Computed values

ordered Pt2Si0.5Ge0.5 (P-6m2, No. 187)
functional: PBE
remark: doubtful: it includes the strain energy of another functional's geometry
formation energy: -0.30 eV/atom